First-principles data

- Gd2O3(110) [Ia-3] covered by LaAlO3(10-14) [R-3c]: r2SCAN+rVV10 work of separation 1.57 J/m², shortest distance across 2.22 Å, interface dipole 1.99 eV